DFT results

formula; symmetry; system; method; remark; result; experiment
Fe5Co4Ni; P4/mmm; -1% biaxial strain in the (001) plane; DFT (PBEsol); -; "lattice parameter along the a axis 2.791 angstrom; c lattice constant 14.03 angstrom; density 8.718 g/cm³; mean NN distance 2.418 angstrom; shortest Co nearest-neighbour distance 2.410 angstrom; longest Co bond length in the first coordination shell 2.810 angstrom"; -
SnGeO4; #113; -; HSEsol; -; calculated energy band gap 2.80 eV; -
Ag2I3; R-3c; at 8 GPa; DFT (PBE); -; volume 27.1 Å3/atom; -
HfZrMo4N6 (hafnium zirconium molybdenum nitride); #12; -; DFT (PBEsol); -; "density 9.635 g/cm³; mean NN distance 2.123 angstrom; lattice parameter along the a axis 10.05 angstrom; b lattice parameter 4.347 angstrom; c lattice constant 6.109 angstrom; interaxial angle β in the conventional cell 107.7 °"; -
GeTiO4; #216; -4.5% equibiaxial strain in (001), other strain components zero; PET-OMat-S (machine-learned potential); -; "strain energy E_s 65.34 meV atom⁻¹; average in-plane stress (σ_xx + σ_yy)/2 (tensile > 0) -10.97 GPa"; -
cubic lead(II) zirconate; -; optimization started from an orthorhombic Pmmm cell; HSE06@PBE; -; calculated energy band gap 3.50 eV; -
Hg2Zn4Se3Te3; #156; [11-20], [0001] shear strain component = +4.5%; SevenNet-l3i5 (machine-learned potential); -; minimum optical phonon frequency ω_min at the Γ point (imaginary modes negative) 17.56 cm^-1; -
Sr2ScNbO6 (strontium scandium niobium oxide); #123; -; MACE-MPA-0 (machine-learned potential); -; volume 13.8 Å3/atom; -
α-aluminum(III) oxide; -; -; DFT (PBE); -; static relative permittivity 10.8; static permittivity = 9.4 (96% alumina ceramic)
Ba2ZrPbO6 (barium zirconium lead oxide); #123; -; DFT (r2SCAN); -; calculated energy band gap 0.88 eV; -
Pd5AlI2; -; sheet, +1.5% uniaxial strain in its plane, at right angles to a shortest lattice vector, other dimensions held; DFT (PBEsol); without LO-TO splitting; highest optical phonon frequency at Γ 266 cm^-1; -
In2AsN; #115; -2% (001) biaxial strain; DFT (r2SCAN); -; lattice strain Δd/d_0 of the (001) planes 2.658 %; -